Calculated properties

Q: What does r2SCAN+rVV10 give for the (110) surface of KB5O7(OH)2·H2O in P21/c (ending in H over BO)?
A: The out-of-plane displacement of outer hydrogen atoms (positive away from the slab centre) is 0.05 Å.

Q: What does r2SCAN give for the (11-20) surface of Cs2NaC6N9 in P63/m (ending in N over N, 4 C (out of C4N4), 4 N (out of C4N4) and N)?
A: The out-of-plane displacement of outer nitrogen atoms (positive away from the slab centre) is 0.35 Å.

Task: estimate the r2SCAN result for the (111) surface of HfRh in Pm-3m (ending in half a plane of Hf over Rh).
Answer: out-of-plane displacement of outer hafnium atoms (positive away from the slab centre) -0.22 Å

Task: estimate the r2SCAN result for the (10-10) facet of SrRhTeO6 in #163 (terminated by Te (out of RhTe) over a half layer of O, a half layer of O, Rh (out of RhTe) and Sr2O4).
Answer: out-of-plane displacement of outer tellurium atoms (positive away from the slab centre) 0.04 Å